Calculations on the gas-phase ion-pair formation e⁻ + GaMe2(iBu) → GaMe(iBu)⁺ + CH3⁻ + e⁻ with PBE0-D3(BJ)//ωB97X-D3(BJ) (remark: not checked against measurements) yield a thermochemical threshold at 0 K of 8.82 eV.
With r2SCAN + T-matrix and Boltzmann transport, we obtain for C on Be's site in wurtzite BeO [P63mc] (charge +2, no free-carrier scattering, 1e20 defects/cm³) (remark: this method missed its lab check on dopants that give free carriers) an average defect scattering rate of 3 THz phonons from mass contrast alone of 0.0054 ns⁻¹, an average defect scattering rate of 4 THz phonons from mass contrast alone of 0.018 ns⁻¹, an average defect scattering rate of 6 THz phonons from mass contrast alone of 0.10 ns⁻¹, an average defect scattering rate of 8 THz phonons from mass contrast alone of 0.40 ns⁻¹, an average defect scattering rate of 12 THz phonons from mass contrast alone of 3.3 ns⁻¹ and an average defect scattering rate of 16 THz phonons from mass contrast alone of 3.6 ns⁻¹.
With rev-vdW-DF2//r2SCAN+rVV10, we obtain for the removal of one surface atom as GaF3(g) on rearranged form of fluorinated β-Ga2O3(010), with terminal F and bridging F, after replacing 2.9 O per nm² by 2 F each (in-plane supercell area: 1.37 nm2) (remark: not checked against measurements; a rebuilt layer, which a real surface needn't reach; an upper bound) an energy required for removal at the least strongly held site found, any ligands being taken from the surface of 3.18 eV.
Calculations on gaseous TeMe (name: methyltellurium) with r2SCAN-D4//ωB97X-D3(BJ) (remark: not checked against measurements) yield a vertical IE of 8.30 eV, an adiabatic ionization potential of 8.31 eV, an EA_vert of 1.58 eV, an adiabatic EA of 1.61 eV and an anion vertical detachment energy of 1.63 eV.
Calculations on the band of the O-H stretch of hydrogen-bonded OH bonded to Si (one mode per cell) at the reacting site after the step O-H* + HfCl4 → O-HfCl3* + HCl on amorphous SiO2 with 4.1 OH per nm² (1.5 nm² cell) with rev-vdW-DF2 (remark: not checked against measurements; one small patch, and a learned potential made the glass; the product may have lower forms) yield an infrared intensity I⊥ (per cell, field perpendicular to the surface plane) of 21 km/mol.
Calculations on the reaction Mo(CO)6 → Mo(CO)5* + CO at a full inhibitor layer of butanoic acid (bound by nPrCOOH + NH2* → C4H7O2* + NH3; 4.3 per nm²), less one molecule per cell, on amorphous Si₃N₄ with 4.3×10¹⁴ cm⁻² NH₂ and 4.3×10¹⁴ cm⁻² NH (1.16 nm² periodic slab model) with r2SCAN+rVV10 (remark: an unconfirmed saddle; one patch of a glass that a learned potential made; the slab has a lower form) yield a q_Bader of the reacting N atom at the transition state of -1.91 e, a q_Bader of the reacting Mo atom at the transition state of 1.44 e and a q_Bader of the reacting C atom at the transition state of 1.13 e.
Calculations on antipolar orthorhombic (Pbca) ZrO2 with Sr on 3.12% of the cation sites and compensating vacancies on 1.56% of the O sites (clamped to the polar phase's (001) plane at +1% biaxial strain, in its own lowest orientation, one quasi-random Zr31SrO63 cell) with HSE06 on r2SCAN+rVV10 geometries (remark: not checked against measurements) yield a calculated band-gap energy (counting any defect levels) of 5.4 eV.
With ωB97M-V/SMD//B3LYP-D4 with 12 explicit outer waters and a learned potential's vibrations, we obtain for the aqueous conversion of [Pb(C2H7NO)(H2O)3]²⁺ (square pyramidal, singlet, ligand bound by 1 alcohol OH and 1 amine N, protonated at coordinated alcohol O) to [Pb(C2H7NO)(H2O)2]²⁺ (seesaw, singlet, ligand bound by 1 alcohol OH and 1 amine N, protonated at coordinated alcohol O) (balanced by liquid water; ligand, in any protonation state: ethanolamine) (remark: not checked against measurements; unsure by about 10 kJ/mol; a structure keeps a stray imaginary mode) a standard Gibbs energy difference (products − reactants) at 25 °C of 15.0 kJ mol⁻¹.
With PBEsol, we obtain for the (223) Al₃Sc surface (L12 structure, unreconstructed, vicinal to (111), second lowest-energy edge termination in PBEsol at midway chemical potentials, whose least coordinated atom is Al with 7 neighbours, with 0.33 fewer Sc atoms per period than the crystal and its terraces would have) (remark: not checked against measurements) a surface energy γ (chemical potentials midway between the pure elements' limits) of 1.6 J/m^2.
With HSE06, we obtain for substitutional defect Hf_S in an unsupported 2H-MoS₂ sheet one monolayer thick (remark: not checked against measurements) a formation energy when neutral (from hcp Hf and α-S) of 2.59 eV.
Calculations on gaseous SnF4(PH3)⁻ (doublet, in loosely held pieces, anion of: tetrafluoro(phosphine)tin) with ωB97X-D3(BJ) yield a shortest tin–fluorine distance of 1.952 angstrom and a R_Sn–P of 4.174 angstrom.
With optB88-vdW//rev-vdW-DF2, we obtain for H₂ on Cl-precovered Rh(111) (4.0 Cl/nm²) (periodic surface cell of 1.01 square nanometres) (remark: the same calculation in rev-vdW-DF2 missed its lab check on clean surfaces) an adsorption energy ΔE_ads (exothermic negative) of -0.25 eV.
Calculations on reacted CF3COOH (split into C2F3O2 (on Hf) and H (on O)) on hydroxylated monoclinic HfO₂(1̄11) surface (2.3 terminal OH/nm², 2.3 bridging OH/nm²) (coverage 0.76 × 10¹⁴ cm⁻²) with r2SCAN on r2SCAN+rVV10 geometries (remark: other products may be lower) yield an adsorbate-induced vacuum level shift relative to the adsorbate-free surface of 0.07 eV.
Calculations on V_O defect in amorphous InGaZnO₄ generated with a cooling rate of 3 K/ps (realization no. 5 of the 168-atom cell, electron chemical potential at the CBM, atomic reference ½O₂) with HISS (remark: a learned potential made the glass; not checked against measurements) yield a combined formation (lowest) and long-range migration energy, E_f + Eb, in the +2 charge state of 4.69 eV.
Calculations on Ga on Al's site next to interstitial O in alpha-Al2O3 [R-3c] (charge 0, atom: Ga with 6 O at 1.87 to 2.11 Å, part of the defect) with r2SCAN ΔSCF (remark: such values missed their lab check, which had only other elements) yield a Ga 2p core-level binding energy shift relative to substitutional Ga on the Al site in charge state 0 of 0.16 eV, a Ga 2p BE shift due to initial-state effects, relative to the Ga-on-Al defect at q = 0 of 0.18 eV and a final-state relaxation contribution to the Ga 2p BE shift (reference: Ga on the Al sublattice at charge 0) of -0.02 eV.
Calculations on the aqueous conversion of [TaO(C2H4NO2)(OH)3]⁻ (distorted octahedral, singlet, ligand bound by 1 amine N and 1 carboxyl O) to [TaO(C2H5NO2)(OH)4]⁻ (octahedral, singlet, ligand bound by 1 carboxyl O, protonated at amine N) (balanced by liquid water; ligand, in any protonation state: glycinate) with LC-ωPBE-D3(BJ)/SMD//B3LYP-D4 with no outer waters (remark: not checked against measurements) yield a standard Gibbs energy difference (products − reactants) at 25 °C of 31.0 kJ mol⁻¹.